r²SCAN gives ordered K0.25Na0.75Cl (No. 221) (remark: without LO-TO splitting) a maximum zone-center phonon frequency (no LO-TO splitting) of 245 cm⁻¹.

r²SCAN+rVV10 predicts that Na5PS4Br2 (No. 38) (remark: without LO-TO splitting) has a maximum zone-center phonon frequency (no LO-TO splitting) of 542 cm⁻¹.